Q: What does DFT (r2SCAN) give for the (100) facet of C1 Ge1 La3 [Pnma]?
A: The work function is 2.29 eV.

Q: What does DFT (r2SCAN) give for the (211) surface of BaAu4In4 [P42/nmc]?
A: The work function is 3.96 eV.

Task: estimate the DFT (r2SCAN) result for the (001) facet of Ni4 P4 Tb3 [Immm] (NM calculation).
Answer: work function 2.53 eV

Task: estimate the DFT (r2SCAN) result for the (001) facet of As1 Zr3 [P4_2/n].
Answer: work function 3.77 eV

Q: What does r2SCAN+rVV10 give for the (10-1) surface of TaNi2Te3 [P21/m] (no spin)?
A: The work function is 4.68 eV.

Task: estimate the DFT (r2SCAN) result for the (001) surface of LaCuAl3 [P4/nmm].
Answer: work function 2.69 eV

Q: What does DFT (r2SCAN) give for the (001) facet of Ba7 Hf4 Nb2 O19 [I4/mmm]?
A: The work function is 1.28 eV.

Task: estimate the r2SCAN+rVV10 result for the (0001) surface of BiSb2Te4 [R-3m].
Answer: work function 4.38 eV

Q: What does DFT (r2SCAN) give for the (0001) facet of ordered Hg2TiTe1.5S0.5 [P-3m1]?
A: The work function is 5.76 eV.

Task: estimate the r2SCAN+rVV10 result for the (112) facet of Hf1 N3 Zr2 [I4/mmm].
Answer: work function 2.50 eV

Task: estimate the DFT (r2SCAN) result for the (10-10) surface of ScTaGe [P-62m].
Answer: work function 3.42 eV

Q: What does DFT (r2SCAN) give for the (302) surface of Ti5Si4 [P41212]?
A: The work function is 4.36 eV.

Q: What does DFT (r2SCAN) give for the (110) facet of Al1 Fe1 Os1 Ta1 [F-43m] (NM calculation)?
A: The work function is 4.71 eV.

Q: What does DFT (r2SCAN) give for the (010) surface of Ta3BC2 [Cmcm]?
A: The work function is 3.13 eV.

Q: What does DFT (PBEsol) give for the (100) facet of Pd6 Sb3 Sn6 Zr5 [P222_1]?
A: The work function is 4.38 eV.

Q: What does DFT (r2SCAN) give for the (310) facet of C2 Sc3 [C2/m]?
A: The work function is 3.37 eV.

Task: estimate the DFT (r2SCAN) result for the (30-32) surface of CaLa2Ga6 [P6/mmm].
Answer: work function 3.63 eV

Q: What does DFT (r2SCAN) give for the (101) facet of Be2 Si3 Sr3 Zn1 [Cmcm]?
A: The work function is 3.09 eV.

Q: What does DFT (r2SCAN) give for the (201) surface of HfZr2Ni2 [P4/mbm] (no spin)?
A: The work function is 3.75 eV.

Q: What does DFT (r2SCAN) give for the (101) facet of Ga1 Ir2 [P4/mmm]?
A: The work function is 4.90 eV.

Task: estimate the r2SCAN+D4 result for the (001) facet of orthorhombic CuTe.
Answer: work function 4.63 eV

Task: estimate the DFT (r2SCAN) result for the (010) facet of La2 Ni1 Si2 [Cmcm] (NM calculation).
Answer: work function 2.24 eV

Task: estimate the r2SCAN+rVV10 result for the (10-1) facet of Ge2 Pt1 Rb2 [P-1].
Answer: work function 1.64 eV

Q: What does r2SCAN+U give for the (211) facet of Ni2 O7 Y2 [Fd-3m] (NM calculation)?
A: The work function is 5.26 eV.